Task: estimate the r2SCAN with a full core hole result for an O atom (neighbours Zn at 1.96 Å (which has 4 O), Zn at 2.01 Å (5 O), In at 2.09 Å (5 O), In at 2.52 Å (6 O)) in amorphous In-Zn oxide (In:Zn = 2:1) (defect-free, quenched sample 2, 1 eV broadening, energy scale calibrated to ZnO's measured peak) (remark: such values missed their lab check; a learned potential made the glass).
Answer: E$_{onset}$ (O K-edge, σ = 0.25 Mb) 531.59 eV, center of mass of the O K-edge XAS spectrum between 528 and 548 eV 538.21 eV, energy of the 1st of 2 peaks in the oxygen K-edge X-ray absorption spectrum 534.9 eV and energy of the 2nd of 2 maxima in the oxygen K-edge X-ray absorption spectrum 536.2 eV

Task: estimate the DFT (r2SCAN) result for Mg on In's site next to Mg on In's site in bixbyite In2O3 (Ia-3) (charge 0, on the In site with 6 O at 2.13 to 2.23 Å).
Answer: QTAIM charge of a single O atom 5.7 Å away from the defect centre -1.27 e

Task: estimate the DFT (r2SCAN) result for BP:S (F-43m, N_S = 6.7×10²⁰ cm⁻³, 1.56% of P sites) (non-SOC calculation, ordered array of neutral impurities, host at its undoped r2SCAN lattice constants) (remark: not checked against measurements).
Answer: E$_F$ − E$_C$ (undoped host with the same number of electrons in jellium) 0.193 eV

Q: What does r2SCAN+rVV10 give for Sb/Pd(111) (single adatom) (remark: this method missed its lab check on barriers; the slab's magnetism may be an artefact)?
A: The lowest-barrier direction's hop activation energy is 0.138 eV.

Task: estimate the HSE06 ΔSCF on r2SCAN geometries result for Si on Hf's site next to interstitial Li in monoclinic HfO2 (P21/c) (charge -1, atom: Si with 3 O at 1.71 to 1.77 Å and 1 Li at 2.21 Å, part of the defect) (remark: such values missed their lab check; the frozen core may make Si's shifts 10 to 20% too large).
Answer: Si 2p BE shift referenced to the silicon-on-hafnium defect with charge 0 -3.28 eV

Task: estimate the DFT (r2SCAN) result for Sb on P's site in InAl3P4 (P-43m) (an ordered alloy).
Answer: net atomic charge of Sb from Bader analysis, defect charge state +1 -1.33 e and net atomic charge of Sb from Bader analysis, defect charge state 0 -1.58 e

Q: What does HSE06 on r2SCAN geometries give for an In atom (bonded to 6 O; 3.19 Å from the defect) at interstitial H (charge +1; as a hydroxyl; nearest metals Ga at 2.5 Å, In at 2.9 Å, In at 2.9 Å, Ga at 3.0 Å and Ga at 3.2 Å) in amorphous ternary oxide containing indium and gallium in a mole ratio of 1 to 2 (remark: such values missed their lab check, which had only other elements; a learned potential made the glass; the structure isn't a minimum in HSE06; the sign means little, as η is near 1)?
A: The ¹¹⁵In quadrupolar coupling constant C_Q is 197 MHz.

Task: estimate the DD-PBE0 on HSE06 geometries result for the Sc–Ti complex ($\mathrm{Sc_{Si}}$–$\mathrm{Ti_{Si}}$) in 4H-SiC (P6$_3$mc) (4H polytype, charge 0, spin 1/2, on the quasi-cubic site of Si and the quasi-cubic site of Si, about C1 symmetry, nucleus: Sc with 4 C at 2.08 to 2.17 Å, part of the defect, 2.17 Å from the atom with the most spin) (remark: transition-metal guests' couplings missed their lab check).
Answer: isotropic ⁴⁵Sc hyperfine coupling constant A$_{iso}$ 35.8 MHz and axial anisotropic part b of the scandium-45 hyperfine tensor (A∥ = a + 2b) 29.7 MHz

Q: What does DFT (r2SCAN) give for an In atom (neighbours O at 2.07, 2.09, 2.12, 2.13 and 2.16 Å; nearest metal In at 3.16 Å; 5.01 Å from the defect) at an O vacancy holding one H (charge 0; as H on metal; the missing O was bonded to 2 Ga and 1 Zn; nearest metals Ga at 2.0 Å, Zn at 2.0 Å, Ga at 2.1 Å, Ga at 3.4 Å and Zn at 3.9 Å) in amorphous In-Ga-Zn oxide (In:Ga:Zn = 1:3:2) (remark: not checked against measurements; a learned potential made the glass; this method's Ga and In couplings were 30 to 70% too small in two measured radicals; the isotropic part lacks core polarization; this form is never the stable one in HSE06)?
A: The isotropic hyperfine interaction with the indium-115 nucleus is 187 MHz, the smallest-magnitude principal value of the ¹¹⁵In hyperfine tensor is 182 MHz, the ¹¹⁵In hyperfine coupling tensor principal component (intermediate in magnitude) is 183 MHz and the A$_{max}$(¹¹⁵In) (hyperfine principal value of largest magnitude) is 195 MHz.

Task: estimate the LAK ΔSCF on r2SCAN geometries result for an In atom (neighbours O at 2.14, 2.15, 2.26 and 2.32 Å; H at 1.73 Å; nearest metal Zn at 3.08 Å; 1.73 Å from the defect) at an O vacancy with one H 2.9 Å away (charge -1; as H on metal; the missing O was bonded to 2 In, 1 Ga and 1 Zn; the metals nearest to the vacant site are Ga at 1.6 Å, In at 1.9 Å, Zn at 2.3 Å, In at 2.3 Å and Zn at 3.0 Å) in amorphous In-Ga-Zn oxide (In:Ga:Zn = 2:1:1) (remark: not checked against measurements; a learned potential made the glass; it may ionize in a larger cell; metals trap two of the electrons, and in HSE06 such forms are almost never as stable as charge +1; without the cell's charged background, about 0.2 eV higher per unit of positive charge).
Answer: ΔE$_B$(In 3d) with respect to the pristine-film In average -0.18 eV

Task: estimate the RPBE on rescaled rev-vdW-DF2 geometries result for Rh in place of one Mo atom 0.6 Å below the Si-terminated Mo3Si(110) surface (remark: the same calculation in rev-vdW-DF2 missed its lab check on pure metals).
Answer: substitutional energy of Rh at the Mo site (μ_Rh and μ_Mo from the pure solids) -0.29 eV and energy of segregation from the corresponding site 4.1 Å deep to this site (negative if favorable) -0.84 eV

Task: estimate the LAK on r2SCAN geometries result for a Zn atom (bonded to 4 O at 1.89 to 2.14 Å) in In-Ga-Zn oxide (amorphous, 2:3:1 metal atomic ratio) (sample 4, generated by quenching, no defect introduced) (remark: such values missed their lab check; a learned potential made the glass).
Answer: C_Q(⁶⁷Zn) 36.0 MHz

Q: What does r2SCAN+rVV10 on rev-vdW-DF2 geometries give for an ordered monolayer of the phosphonic acid C12H24F3O3P (R-PO(OH)2 → RPO3H* + ½ H2, R = 12,12,12-trifluorododecyl) on adsorbate-free NiAl(110) (2.89 × 10¹⁴ molecules/cm², 1 per cell) (remark: this kind of calculation missed its lab check; such changes were mostly too negative)?
A: The work function change upon coating is -1.22 eV.

Q: What does r2SCAN+rVV10//rev-vdW-DF2 give for the reaction Ru(Me-amd)2* → Ru(CH3NC(CH3)NCH2)(Me-amd)* + H* on Al/Ru-terminated RuAl(110) (Me-amd: N,N'-dimethylacetamidinate) (remark: this method puts whole depositions too far uphill; the slab's lower magnetic state isn't used)?
A: The ΔE$_{rxn}$ (species adsorbed separately) is -0.41 eV.

Q: What does harmonic transition-state theory on RPBE//rev-vdW-DF2 give for the surface reaction CH$_2$CHCHO_ads → CH$_2$CHCO_ads + H_ads on single-crystal Ni(111)?
A: The log₁₀ of the forward rate constant k$_f$ (s⁻¹) at 200 °C is 8.5, the log₁₀ of the forward rate constant k$_f$ (s⁻¹) at 300 °C is 9.3, the log₁₀ of the forward rate constant k$_f$ (s⁻¹) at 400 °C is 9.9, the log10 of the reverse reaction rate per site in s⁻¹ at unit coverages and 300 °C is 8.5 and the log10 of the reactive sticking probability at 300 °C is -5.2.

Q: What does hybrid DFT (HSE06) give for C on Si's site next to F on O's site in α-quartz SiO2 (P3221) (net spin 0 μB at charge +1 and 1 μB at charge 0, in a metastable form at charge 0) (remark: such energies were too low in their lab check)?
A: The E$_{em}$ for electron capture at q = +1 (vertical, if radiative) is 0.65 eV, the E$_{abs}$ for electron photoemission to the conduction band from q = 0 (vertical) is 5.21 eV, the E$_{em}$^vert (h⁺ capture, initial q = 0) is 2.61 eV and the vertical absorption energy for exciting a valence band electron to the defect at charge +1 is 7.17 eV.

Task: estimate the r2SCAN ΔSCF result for the nearest metal to an H on metal at an O vacancy holding one H (charge +1) in amorphous In-Ga-Zn oxide (In:Ga:Zn = 2:1:2) (remark: not checked against measurements; a learned potential made the glass; without the cell's charged background, about 0.2 eV higher per unit of positive charge; some sites include a lasting rearrangement of the glass).
Answer: mean Zn 2p core-level binding-energy shift over 8 Zn sites (relative to the Zn mean in the defect-free film) 0.40 eV, lowest Zn 2p chemical shift from the mean zinc binding energy in the defect-free film (8 sites where the atom is zinc) 0.07 eV and Zn 2p chemical shift with respect to the average Zn 2p binding energy in the defect-free film, highest of 8 sites where that atom is zinc 0.68 eV

Q: What does hybrid DFT (HSE06) give for V_N + H near the Si$_3$N$_4$/Si(001) interface (2.1 Å into the a-Si$_3$N$_4$ from interface 1) (remark: one site in one model; a lower state of another sort isn't counted; includes a wider rearrangement of the stack; the defect moves or rebonds away from this site; not checked against measurements)?
A: The E(products) − E(reactants) for passivation by atom exchange with molecular H$_2$, with ε$_F$ at silicon midgap is -2.78 eV.

Q: What does DD-r2SCAN give for interstitial Si in diamond cubic Si (Fd-3m) (net spin 1 μB at charge +1 and 0 μB at charge 0, in a metastable form at charge +1) (remark: one charge is never the lowest (negative U); one vibration describes it poorly; from an extrapolated curve; such barriers missed their lab check, and real ones can be far lower)?
A: The classical thermal barrier for hole capture from the 1D configuration-coordinate model, starting charge state 0 is 0.00 eV.

Task: estimate the RPBE on r2SCAN geometries result for Zr incorporated on the Ni sublattice in orthorhombic Ni$_2$Si (Pnma) (lowest-energy inequivalent site, rich limits bounded by the elemental phases or spontaneous vacancy formation, competing compounds not considered) (remark: not checked against measurements).
Answer: solution energy of Zr under Ni-rich conditions, relative to bulk Zr 0.72 eV and solution energy of Zr under Si-rich conditions, relative to bulk Zr -0.05 eV

Q: What does binary-encounter-Bethe (BEB) theory on Hartree-Fock orbitals with an ωB97M-V threshold give for gaseous SiMe3(SMe) (name: (methanethiolato)trimethylsilane) (remark: this method missed its lab check)?
A: The total electron ionization (EI) cross-section maximum is 18.5 Å².

Q: What does binary-encounter-Bethe (BEB) theory on G0W0 levels//ωB97X-D3(BJ) give for gaseous CFCl (name: chlorofluoromethylene) (remark: not checked against measurements)?
A: The total EI cross section (12 eV) is 0.0823 Å², the total EI cross section (15 eV) is 0.569 Å², the total EI cross section (20 eV) is 1.68 Å², the total EI cross section (30 eV) is 3.59 Å², the total EI cross section (50 eV) is 5.40 Å² and the total EI cross section (70 eV) is 5.93 Å².

Q: What does rev-vdW-DF2 give for SiH(CH$_3$)$_3$* → Si(CH$_3$)$_3$* + H* on Mo(110) precovered with 5.3 I/nm² (1.12 nm² surface supercell) (remark: this method missed its lab check on clean surfaces' barriers; any barrier to entering the layer is left out)?
A: The transition-state energy referenced to the vapour-phase reactant is 0.26 eV.

Task: estimate the PBEsol on rescaled r2SCAN geometries result for cleavage through a sheet of Se on Ru sites in the (0001) plane of Ru (P63/mmc) (3.95 Se per nm² or 1 per 4 primitive cells of the plane, neutral cell, cut between atomic planes 2.13 Å apart) (remark: the same calculation in r2SCAN missed its lab check).
Answer: segregation energy per Se atom from the bulk to the relaxed fracture surface (negative for an embrittler) -2.67 eV and relative shift of the relaxed separation work from the pure-crystal value -27.9 %